Simulation summary

r2SCAN+rVV10 gives rhombohedral As4Te3 (space group R-3m) an unscreened plasma frequency of 0.97 eV, a r.m.s. Fermi speed of 4.16 ×10⁵ m/s, a λ × ρ_0 of 235 ×10⁻¹⁶ Ω m², a min. plasma freq. of 0.60 eV, a plasma frequency along the direction where it is highest of 1.11 eV and a ρλ product along the best axis of 183 ×10⁻¹⁶ Ω m².

r²SCAN predicts that rhombohedral Dy2PtAl6Si4 (space group R-3m) has an unscreened plasma frequency of 4.00 eV, a r.m.s. Fermi speed of 7.41 ×10⁵ m/s, a λ × ρ_0 of 24.0 ×10⁻¹⁶ Ω m², a min. plasma freq. of 1.95 eV, a plasma frequency along the direction where it is highest of 4.70 eV and a ρλ product along the best axis of 17.6 ×10⁻¹⁶ Ω m².

r²SCAN predicts that rhombohedral Y2Hf3Zn2 (space group R3m) has an unscreened plasma frequency of 1.90 eV, a r.m.s. Fermi speed of 2.43 ×10⁵ m/s, a λ × ρ_0 of 35.5 ×10⁻¹⁶ Ω m², a min. plasma freq. of 1.50 eV, a plasma frequency along the direction where it is highest of 2.07 eV and a ρλ product along the best axis of 30.6 ×10⁻¹⁶ Ω m².

r²SCAN gives monoclinic Pt6Ag5 (space group C2/m) an unscreened plasma frequency of 4.38 eV, a r.m.s. Fermi speed of 4.35 ×10⁵ m/s, a λ × ρ_0 of 13.2 ×10⁻¹⁶ Ω m², a min. plasma freq. of 3.00 eV, a plasma frequency along the direction where it is highest of 5.94 eV and a ρλ product along the best axis of 7.61 ×10⁻¹⁶ Ω m².

r2SCAN+rVV10 gives K4Pu3ZrS8 (space group R-3m) an unscreened plasma frequency of 0.76 eV, a r.m.s. Fermi speed of 1.02 ×10⁵ m/s, a λ × ρ_0 of 113 ×10⁻¹⁶ Ω m², a min. plasma freq. of 0.48 eV, a plasma frequency along the direction where it is highest of 0.87 eV and a ρλ product along the best axis of 86.0 ×10⁻¹⁶ Ω m².

r2SCAN+rVV10 predicts that monoclinic Ca3Y4Te8 (space group C2/m) has an unscreened plasma frequency of 3.11 eV, a r.m.s. Fermi speed of 6.74 ×10⁵ m/s, a λ × ρ_0 of 34.4 ×10⁻¹⁶ Ω m², a min. plasma freq. of 2.91 eV, a plasma frequency along the direction where it is highest of 3.24 eV and a ρλ product along the best axis of 32.5 ×10⁻¹⁶ Ω m².

r²SCAN gives tetragonal Ni2PtSi (space group I4/mcm) an unscreened plasma frequency of 2.55 eV, a r.m.s. Fermi speed of 3.40 ×10⁵ m/s, a λ × ρ_0 of 27.3 ×10⁻¹⁶ Ω m², a min. plasma freq. of 2.03 eV, a plasma frequency along the direction where it is highest of 2.77 eV and a ρλ product along the best axis of 24.1 ×10⁻¹⁶ Ω m².

r²SCAN predicts that CaPt4Sn2 (space group P42/mnm) has an unscreened plasma frequency of 3.80 eV, a r.m.s. Fermi speed of 5.26 ×10⁵ m/s, a λ × ρ_0 of 19.5 ×10⁻¹⁶ Ω m², a min. plasma freq. of 2.94 eV, a plasma frequency along the direction where it is highest of 5.10 eV and a ρλ product along the best axis of 11.5 ×10⁻¹⁶ Ω m².

r²SCAN gives tetragonal Zr4RhBi2 (space group I4/mcm) an unscreened plasma frequency of 1.98 eV, a r.m.s. Fermi speed of 2.97 ×10⁵ m/s, a λ × ρ_0 of 39.1 ×10⁻¹⁶ Ω m², a min. plasma freq. of 1.46 eV, a plasma frequency along the direction where it is highest of 2.74 eV and a ρλ product along the best axis of 18.6 ×10⁻¹⁶ Ω m².

r²SCAN predicts that orthorhombic SrInGa (space group Imm2) has an unscreened plasma frequency of 2.50 eV, a r.m.s. Fermi speed of 5.54 ×10⁵ m/s, a λ × ρ_0 of 47.2 ×10⁻¹⁶ Ω m², a min. plasma freq. of 2.25 eV, a plasma frequency along the direction where it is highest of 2.92 eV and a ρλ product along the best axis of 35.6 ×10⁻¹⁶ Ω m².

r²SCAN predicts that FeAl (space group R-3m) has an unscreened plasma frequency of 3.24 eV, a r.m.s. Fermi speed of 2.91 ×10⁵ m/s, a λ × ρ_0 of 22.8 ×10⁻¹⁶ Ω m², a min. plasma freq. of 3.24 eV, a plasma frequency along the direction where it is highest of 3.25 eV and a ρλ product along the best axis of 19.8 ×10⁻¹⁶ Ω m².

r²SCAN gives tetragonal Sc2Ru5GeB2 (space group P4/mbm) an unscreened plasma frequency of 3.70 eV, a r.m.s. Fermi speed of 2.91 ×10⁵ m/s, a λ × ρ_0 of 12.4 ×10⁻¹⁶ Ω m², a min. plasma freq. of 2.60 eV, a plasma frequency along the direction where it is highest of 5.26 eV and a ρλ product along the best axis of 7.15 ×10⁻¹⁶ Ω m².

r²SCAN gives hexagonal SrAg4Al6 (space group P-6m2) an unscreened plasma frequency of 4.38 eV, a r.m.s. Fermi speed of 7.35 ×10⁵ m/s, a λ × ρ_0 of 21.7 ×10⁻¹⁶ Ω m², a min. plasma freq. of 3.66 eV, a plasma frequency along the direction where it is highest of 5.54 eV and a ρλ product along the best axis of 14.2 ×10⁻¹⁶ Ω m².

r²SCAN predicts that tetragonal CoCu3Be4 (space group P4/mmm) has an unscreened plasma frequency of 6.42 eV, a r.m.s. Fermi speed of 8.00 ×10⁵ m/s, a λ × ρ_0 of 9.88 ×10⁻¹⁶ Ω m², a min. plasma freq. of 5.09 eV, a plasma frequency along the direction where it is highest of 7.00 eV and a ρλ product along the best axis of 8.32 ×10⁻¹⁶ Ω m².

r²SCAN predicts that ZrTi2TaN4 (space group P2/m) has an unscreened plasma frequency of 7.74 eV, a r.m.s. Fermi speed of 7.70 ×10⁵ m/s, a λ × ρ_0 of 6.52 ×10⁻¹⁶ Ω m², a min. plasma freq. of 7.67 eV, a plasma frequency along the direction where it is highest of 7.80 eV and a ρλ product along the best axis of 6.40 ×10⁻¹⁶ Ω m².

r²SCAN predicts that Ba3Ga4Ge4 (space group C2/m) has an unscreened plasma frequency of 2.85 eV, a r.m.s. Fermi speed of 5.60 ×10⁵ m/s, a λ × ρ_0 of 36.8 ×10⁻¹⁶ Ω m², a min. plasma freq. of 2.16 eV, a plasma frequency along the direction where it is highest of 3.50 eV and a ρλ product along the best axis of 28.8 ×10⁻¹⁶ Ω m².